First-principles data

amorphous SiO2 with 4.1 OH per nm², bis(ethylcyclopentadienyl)ruthenium adsorbed on a full inhibitor layer of tris(dimethylamino)(methyl)silane (bound by SiMe(NMe2)3 + H* → SiC5H15N2* + C2H7N; 1.4 per nm²), 1.45 nm² cell
functional: transition-state theory on optB88-vdW//r2SCAN+rVV10
remark: not checked against measurements; one patch of a glass that a learned potential made; the slab has a lower form; with estimated vibrations
Arrhenius activation energy for molecular desorption (250 °C): 1.05 eV
log10 k_des (k_des in s⁻¹) for desorption of the intact molecule at 150 °C: 5.7
log10 k_des (k_des in s⁻¹) for desorption of the intact molecule at 250 °C: 8.1
log10 k_des (k_des in s⁻¹) for desorption of the intact molecule at 350 °C: 9.7